| crystal | symmetry | case | theory | result |
|---|---|---|---|---|
| MoCr2C | Cmcm | -1.5% uniaxial strain along [100] | TM | DOS near E_F (about ±0.2 eV) 0.737 states/eV per atom |
| Fe₆O | No. 162 | - | HSE06 | DOS near E_F (about ±0.2 eV) 0.337 states/eV per atom; spin polarization around the Fermi energy -42.87 %; maximum spin magnetic moment on a single atom 3.166 μ_B |
| Sc₄FePd | No. 123 | on the lattice of Sc4FeCo | BEEF-vdW | DOS near E_F (about ±0.2 eV) 0.927 states/eV per atom |
| MnNi7 | P-6m2 | - | r2SCAN | DOS near E_F (about ±0.2 eV) 1.103 states/eV per atom; spin polarization around the Fermi energy -72.80 %; maximum spin magnetic moment on a single atom 3.633 μ_B |